Computed values

PET-OMAD-S+D3(BJ) (machine-learned potential) predicts that ScInSe3 (R3m) has a bulk modulus B of 47 GPa. PBEsol predicts that rhombohedral Hf4AuCu2Ga (R-3m, #166) has a bulk modulus B of 144 GPa. MACE-MPA-0 (machine-learned potential) gives tetragonal LiLa2AgO2Se2 (P-4m2, #115) a bulk modulus B of 70 GPa. EAM (force field) predicts that orthorhombic TaNiCu2 (Pmmn, #59) has a bulk modulus B of 156 GPa. PBEsol predicts that trigonal InGa3As3Sb (P3m1, #156) has a bulk modulus B of 59 GPa. PBEsol predicts that tetragonal MoCo2Pt (P4/mmm, #123) has a bulk modulus B of 292 GPa. EAM (force field) predicts that orthorhombic TiWPt2Al4 (Pmm2, #25) has a bulk modulus B of 122 GPa. GFN1-xTB (tight binding) gives tetragonal TaPt7 (I4/mmm, #139) a bulk modulus B of 201 GPa. r2SCAN predicts that orthorhombic WRu6Si5 (Cmmm, #65) has a bulk modulus B of 275 GPa. r2SCAN gives tetragonal YCdAsO (P4/nmm, #129) (in the unit cell of YZnAsO) a bulk modulus B of 116 GPa. MACE-MPA-0 (machine-learned potential) predicts that trigonal Co2PtNi3 (P3m1, #156) has a bulk modulus B of 206 GPa. PET-MAD-S 1.6 (machine-learned potential) predicts that tetragonal Ba2Li2STeF2 (P4mm, #99) has a bulk modulus B of 42 GPa. PET-MAD-S 1.6 (machine-learned potential) gives Al2SbAsS6Se2 (P1) a bulk modulus B of 21 GPa. PBEsol predicts that tetragonal ordered Mg0.4Cd0.6S (I-4m2, #119) has a bulk modulus B of 60 GPa. r2SCAN predicts that orthorhombic Hf2NbTl (Cmcm, #63) has a bulk modulus B of 122 GPa. r2SCAN predicts that MgGeTe2 (P4/mmm) has a bulk modulus B of 54 GPa. PET-OMat-S (machine-learned potential) gives tetragonal Al7AsSb6 (I-4m2, #119) a bulk modulus B of 51 GPa. r2SCAN predicts that orthorhombic Mo2Pd2GeSi (Pmc2_1, #26) has a bulk modulus B of 216 GPa. PET-OMat-S (machine-learned potential) predicts that InGaB2P4 (C2) (C2 order) has a bulk modulus B of 99 GPa. SevenNet-l3i5 (machine-learned potential) gives tetragonal Mn3Fe2Ni (I4/mmm, #139) a bulk modulus B of 106 GPa. LDA gives cubic Nb2MoIr (Fm-3m, #225) a bulk modulus B of 268 GPa. rVV10 predicts that SbBS (R-3m) (on the lattice of SbBSe) has a bulk modulus B of 26 GPa. PET-OMat-S (machine-learned potential) gives tetragonal Y2RuZnC (P4/mmm, #123) a bulk modulus B of 106 GPa. MACE-MPA-0 (machine-learned potential) predicts that Ta3W3Cr2 (Immm) has a bulk modulus B of 291 GPa. MACE-MPA-0 (machine-learned potential) gives tetragonal Zn2PbSe4 (I-4, #82) a bulk modulus B of 32 GPa. PET-OMat-S (machine-learned potential) gives tetragonal LaZrN2 (P4/mmm, #123) a bulk modulus B of 167 GPa. PBEsol gives Sr2AuO2I (R-3m) a bulk modulus B of 49 GPa. PBEsol gives cubic NiZnAs (F-43m, #216) a bulk modulus B of 127 GPa. r2SCAN+D3(BJ) gives trigonal ordered Zr0.2Ti0.8Te2 (P-3m1, #164) a bulk modulus B of 32 GPa. r2SCAN gives NbW5 (C2/m) a bulk modulus B of 293 GPa. r2SCAN predicts that hexagonal Hf3RhMn2Al3 (P-62m, #189) has a bulk modulus B of 123 GPa. PBEsol gives tetragonal ordered RuIn0.2Al0.8 (P4/mmm, #123) a bulk modulus B of 211 GPa.